According to LC-ωPBE-D3(BJ)/SMD//B3LYP-D4 with no outer waters, the formation of [Ge(H3SiO4)(OH)3] and H2O from [Ge(OH)4] and H4SiO4 in aqueous solution (ligand, in any protonation state: silicate) (remark: not checked against measurements, and ωB97M-V/SMD's mean absolute error on binding constants is 8.1 log units) has a decimal logarithm of the equilibrium constant K at 25 °C of -0.3.

At the DLPNO-CCSD(T)/CBS//B3LYP-D4 plus ωB97M-V/SMD solvation with no outer waters level, the aqueous equilibrium [VO(OH)3] + HF ⇌ [VOF(OH)2] + H2O (remark: not checked against measurements, and ωB97M-V/SMD's mean absolute error on binding constants is 8.1 log units; a large T1 diagnostic) shows a decimal logarithm of the equilibrium constant K at 25 °C of 5.0.

According to ωB97M-V/SMD//B3LYP-D4 with no outer waters, the reaction [MoO4]²⁻ + C2H5NO2 ⇌ [MoO3(C2H4NO2)(OH)]²⁻ in aqueous solution (ligand, in any protonation state: glycinate) (remark: not checked against measurements, and ωB97M-V/SMD's mean absolute error on binding constants is 8.1 log units) has a decimal logarithm of the equilibrium constant K at 25 °C of -3.4 and a standard Gibbs energy of reaction (ΔrG°) at 25 °C of 19.4 kJ/mol.

At the PBE0-D3(BJ)/SMD//B3LYP-D4 with 12 explicit outer waters level, the aqueous equilibrium [MoO2Cl(OH)(H2O)2] + Cl⁻ + H⁺ ⇌ [MoO2Cl2(H2O)2] + H2O (remark: not checked against measurements, and ωB97M-V/SMD's mean absolute error on binding constants is 1.8 log units) shows a decimal logarithm of the equilibrium constant K at 25 °C of -7.7.

At the PBE0-D3(BJ)/SMD//B3LYP-D4 with 12 explicit outer waters level, the ligand substitution [Hf(OH)2(H2O)6]²⁺ + C4H6O6 ⇄ [Hf(C4H4O6)(H2O)6]²⁺ + 2 H2O in aqueous medium (ligand, in any protonation state: L-tartrate) (remark: not checked against measurements, and ωB97M-V/SMD's mean absolute error on binding constants is 1.8 log units) shows a decimal logarithm of the equilibrium constant K at 25 °C of 9.5.

According to LC-ωPBE-D3(BJ)/SMD//B3LYP-D4 with no outer waters, the reaction [NbO(OH)3(H2O)2] + C2H2O4 ⇌ [NbO(C2O4)(OH)(H2O)2] + 2 H2O in aqueous solution (ligand, in any protonation state: oxalate) (remark: not checked against measurements, and ωB97M-V/SMD's mean absolute error on binding constants is 8.1 log units) has a decimal logarithm of the equilibrium constant K at 25 °C of 9.5.

At the ωB97M-V/C-PCM//B3LYP-D4 with no outer waters level, the aqueous equilibrium [Hf(OH)2(H2O)6]²⁺ + NH3 ⇌ [Hf(NH3)(OH)2(H2O)5]²⁺ + H2O (remark: not checked against measurements, and ωB97M-V/SMD's mean absolute error on binding constants is 8.1 log units) shows a decimal logarithm of the equilibrium constant K at 25 °C of 3.5.

At the ωB97M-V/SMD//B3LYP-D4 with 12 explicit outer waters plus a DLPNO-CCSD(T) correction found without them level, the aqueous equilibrium [CrO3F]⁻ + HF ⇌ [CrO2F2(OH)]⁻ (remark: not checked against measurements, and ωB97M-V/SMD's mean absolute error on binding constants is 1.8 log units; a large T1 diagnostic) shows a decimal logarithm of the equilibrium constant K at 25 °C of -13.9.

According to DLPNO-CCSD(T)/CBS//B3LYP-D4 plus ωB97M-V/SMD solvation with no outer waters, the formation of [WO2F(OH)(H2O)2] and H2O from [WO2(OH)2(H2O)2] and HF in aqueous solution (remark: not checked against measurements, and ωB97M-V/SMD's mean absolute error on binding constants is 8.1 log units) has a decimal logarithm of the equilibrium constant K at 25 °C of 6.7.

According to ωB97M-V/C-PCM//B3LYP-D4 with no outer waters, the reaction [Ti(OH)4(H2O)2] + C6H6O3 ⇌ [Ti(C6H5O3)(OH)3(H2O)] + 2 H2O in aqueous solution (ligand, in any protonation state: maltolate) (remark: not checked against measurements, and ωB97M-V/SMD's mean absolute error on binding constants is 8.1 log units) has a decimal logarithm of the equilibrium constant K at 25 °C of 9.7.

At the LC-ωPBE-D3(BJ)/SMD//B3LYP-D4 with no outer waters and a literature proton hydration energy level, the ligand exchange [Ti(OH)4(H2O)2] + H2PO2⁻ + H⁺ → [Ti(H2PO2)(OH)3(H2O)2] + H2O in water (ligand, in any protonation state: hypophosphite) (remark: not checked against measurements, and ωB97M-V/SMD's mean absolute error on binding constants is 8.1 log units) shows a decimal logarithm of the equilibrium constant K at 25 °C of 13.3.

According to ωB97M-V/SMD//B3LYP-D4 with 12 explicit outer waters, the aqueous equilibrium [SiF3(OH)2]⁻ + HF ⇌ [SiF4(OH)(H2O)]⁻ (remark: not checked against measurements, and ωB97M-V/SMD's mean absolute error on binding constants is 1.8 log units) has a decimal logarithm of the equilibrium constant K at 25 °C of 3.7 and a standard Gibbs energy of reaction (ΔrG°) at 25 °C of -21.2 kJ/mol.